When interstitial Cl in PtAl2 (space group Fm-3m) (most stable site, Cl next to 3 Pt and 4 Al, host Al displaced off the lattice sites) is calculated with r²SCAN, the vibrational energy ħω of Cl in the fixed host (lowest of three modes) is 12 meV, the vibrational energy ħω of Cl in the fixed host (middle of three modes) is 13 meV and the vibrational energy ħω of Cl in the fixed host (highest of three modes) is 33 meV.

We ran r²SCAN on Cl migration by the interstitial mechanism in NiSi (space group Pnma) (at rest Cl takes a site of Si and pushes that atom out, at the highest saddle for diffusion within the (001) plane, Cl next to 6 Ni and 2 Si, host Si displaced off the lattice sites) and found that its vibrational energy ħω of Cl in the fixed host (lowest of three modes) is 20 meV, its vibrational energy ħω of Cl in the fixed host (middle of three modes) is 28 meV and its vibrational energy ħω of Cl in the fixed host (highest of three modes) is 36 meV.

When the bound Cl–vacancy pair, with the vacancy on the Ta site, in NTa (space group P-62m) (lowest-energy Ta site, Cl coordinated by 1 Ta and 6 N) is calculated with r²SCAN, the vibrational energy ħω of Cl in the fixed host (lowest of three modes) is 31 meV, the vibrational energy ħω of Cl in the fixed host (middle of three modes) is 31 meV and the vibrational energy ħω of Cl in the fixed host (highest of three modes) is 47 meV.

We ran r²SCAN on diffusion of interstitial Cl in AlNi3 (space group Pm-3m) (Cl surrounded by 3 Ni and 1 Al at the rate-determining saddle point for three-dimensional diffusion) (remark: run without spin, though r2SCAN would give the crystal moments) and found that its vibrational energy ħω of Cl in the fixed host (lower of two modes across the path) is 36 meV and its vibrational energy ħω of Cl in the fixed host (higher of two modes across the path) is 65 meV.

When the Cl interstitial (Cl_i) in AlCo (space group Pm-3m) (ground-state configuration, Cl adjacent to 4 Co and 2 Al) is calculated with r²SCAN (remark: run without spin, though r2SCAN would give the crystal moments), the vibrational energy ħω of Cl in the fixed host (lowest of three modes) is 41 meV, the vibrational energy ħω of Cl in the fixed host (middle of three modes) is 56 meV and the vibrational energy ħω of Cl in the fixed host (highest of three modes) is 57 meV.

We ran r²SCAN on one chlorine atom captured by a single vacancy in Mo (space group Im-3m) (Cl at a site neighboring 9 Mo) and found that its vibrational energy ħω of Cl in the fixed host (lowest of three modes) is 23 meV, its vibrational energy ħω of Cl in the fixed host (middle of three modes) is 27 meV and its vibrational energy ħω of Cl in the fixed host (highest of three modes) is 27 meV.

We ran r²SCAN on the Cl interstitial (Cl_i) in Ru (space group P63/mmc) (energetically preferred site, Cl with 6 neighboring Ru) and found that its vibrational energy ħω of Cl in the fixed host (lowest of three modes) is 46 meV, its vibrational energy ħω of Cl in the fixed host (middle of three modes) is 56 meV and its vibrational energy ħω of Cl in the fixed host (highest of three modes) is 56 meV.

When Cl migration by the interstitial mechanism in RuAl (space group Pm-3m) (at the highest saddle for diffusion in three dimensions, Cl next to 3 Al and 2 Ru) is calculated with r²SCAN, the vibrational energy ħω of Cl in the fixed host (lower of two modes across the path) is 50 meV and the vibrational energy ħω of Cl in the fixed host (higher of two modes across the path) is 55 meV.

When diffusion of interstitial Cl in Al2Cu (space group I4/mcm) (at the highest saddle for diffusion along [001], Cl next to 2 Al, host Al displaced off the lattice sites) is calculated with r²SCAN, the vibrational energy ħω of Cl in the fixed host (lower of two modes across the path) is 15 meV and the vibrational energy ħω of Cl in the fixed host (higher of two modes across the path) is 42 meV.